reactant complex of the gas-phase silylation Cu(dmap)2 + SiHCl3 → Cu(SiCl3)(dmap) + Hdmap, doublet; Hdmap: 1-dimethylamino-2-propanol, dmap: 1-dimethylamino-2-propoxide / ωB97X-D3(BJ) / r(H–O) for the bond made in the reaction: 2.46 Å / Mayer bond index of the H-O bond that the reaction creates: 0.00
transition state of the gas-phase addition Mo((CH3)3CN)2Cl2 + H2O → Mo((CH3)3CNH)((CH3)3CN)(OH)Cl2, on the singlet potential energy surface / ωB97X-D3(BJ) / breaking H–O bond length: 1.31 Å / MBO of the breaking H–O bond: 0.41 / length of the forming Mo–O bond: 2.20 Å / MBO of the forming Mo–O bond: 0.56 / length of the forming H–N bond: 1.22 Å / MBO of the forming H–N bond: 0.47
gas-phase protolysis Co(acac)2 + HN(CH3)2 → Co(N(CH3)2)(acac) + Hacac, Hacac: acetylacetone (enol), acac: acetylacetonate / ωB97X-D3(BJ) / new H–O bond length in the second product: 1.01 Å / H-O Mayer BO (bond formed, product 2): 0.86